compound & case & method & remark & result \\
\hline
Ga-Zn-O in the amorphous phase (Ga:Zn at. ratio 2:1) & O atom (neighbours Ga at 1.81 Å (which has 4 O), Zn at 1.88 Å (4 O), Ga at 1.88 Å (3 O); 2.51 Å from the defect) at an O vacancy holding one H (charge 0; as H on metal; the missing O was bonded to 2 Ga and 2 Zn; nearest metals Ga at 1.9 Å, Zn at 2.1 Å, Ga at 2.1 Å, Zn at 3.2 Å and Ga at 3.2 Å) & HSE06 on r2SCAN geometries & a learned potential made the glass; this form is never the stable one in HSE06 & net s spin on the atom (in its PAW sphere) 0.003 electrons; net p spin on the atom (in its PAW sphere) 0.032 electrons \\
In-Ga-O in the amorphous phase (In:Ga at. ratio 3:1) & Ga atom (bonded to 4 O; 2.73 Å from the defect) at an O vacancy (charge 0; the missing O was bonded to 1 In and 2 Ga; nearest metals Ga at 1.5 Å, In at 1.9 Å, Ga at 2.4 Å, Ga at 2.7 Å and Ga at 3.5 Å) & LAK on r2SCAN geometries & such values missed their lab check; a learned potential made the glass & quadrupole coupling C_Q of ⁷¹Ga -12.6 MHz \\